Within HSE, neutral H_i in trisodium vanadate in I-42m (+2.4% biaxial strain in the (001) plane, 32-atom supercell) (remark: doubtful) is found to have a computed largest gap near EF of 2.654 eV.
SnPtTe4 (100) in C2/m (21.9 Å thick film) was studied in r²SCAN (remark: doubtful: it includes the strain energy of another functional's geometry), where its surface formation energy equals 0.02 J/m2.
Within HSE06@PBE, beta-germanium(IV) nitride (0001) (4.6 Å thick film) is found to have a computed VBM–CBM gap of 1.45 eV.
scheelite-type PWO (001) (12.2 Å thick film) was studied in HSE06@PBE, where its electron affinity (EA) equals 3.60 eV.
Within r²SCAN, AlBN2 (11-20) in P3m1 (7.1 Å thick film) is found to have an average nearest-neighbour interatomic distance of 1.589 angstrom, a height difference between the highest and lowest nuclei in the film of 5.970 angstrom and a shortest interatomic contact of 1.433 angstrom.
A sheet of Hf2SSe3 in P-3m1 (2 layers) was studied in r2SCAN+D3(BJ), where its energy of cleavage equals 0.34 J/m2.
Within revPBE+D3(BJ), Sn substituting for Ga in GaAl3As4 in P-4m2 (1 in 4) is found to have a computed largest gap near EF of 1.036 eV and a computed energy of the lowest unoccupied state relative to the highest occupied state of 0.000 eV. Measurements on undoped Ga0.25Al0.75As (alloy, F-43m) find a band gap of 2.0 eV (300 K, indirect, Schottky barrier photoresponse).
Within GGA-PBEsol, t-zirconium dioxide (101) (14.7 Å thick film) is found to have an electron affinity (EA) of 3.21 eV. In experiments on ZrO2 (phase not stated), the electron affinity is 2.5 eV.
Pb_Cu in SrCuP in P63/mmc (site fraction 1/8) was studied in GGA-PBEsol, where its unit-cell parameter a equals 4.098 angstrom, its lattice constant c equals 8.707 angstrom, its mean dopant-site bond length (CN = 3) equals 2.667 angstrom and its volume change per atom equals 4.786 %.
Ge2SbGaTe4Se in P3m1 was studied in DFT-LDA, where its computed energy of the lowest unoccupied state relative to the highest occupied state equals 0.000 eV.
A-type scandia (0001) (16.7 Å thick film) was studied in GGA-PBE, where its electron affinity (EA) equals 3.13 eV.
Within GGA-PBE, KLaTi2O6 in Fm-3m is found to have an ε∞ (isotropic average) of 6.737, a mean long-wavelength refractive index of 2.595 and a birefringence (ne − no) of 0.000.